First-principles data

## ordered Ba0.5Sr0.5Al2O4 in P-31m
MACE-MPA-0 (machine-learned potential) results
E_f: -3.21 eV atom⁻¹

## GaPS2Se2 in C2
PET-OMAD-S+D3(BJ) (machine-learned potential) results
remark: doubtful: it relaxed to a cell whose proportions differ from the given one's by over 8%
E_f: -0.37 eV atom⁻¹

## Ag3Y2Ba in P4/mmm
mBEEF results
E_f: -0.38 eV atom⁻¹

## Sc4CS2 in Cmmm
DFT (r2SCAN) results
E_f: -1.53 eV atom⁻¹

## V3MnP2 in I4mm
DFT-LDA results
remark: doubtful: it includes the strain energy of another functional's geometry
E_f: -0.64 eV atom⁻¹

## MgCd2ZnSe4 in R3m
MACE-MPA-0 (machine-learned potential) results
E_f: -0.80 eV atom⁻¹

## Al2CO in P-4m2
DFT-LDA results
E_f: -1.39 eV atom⁻¹

## Au4AgSn3 in Pmm2
PBEsol+D3(BJ) results
remark: doubtful: it includes the strain energy of another functional's geometry
E_f: -0.09 eV atom⁻¹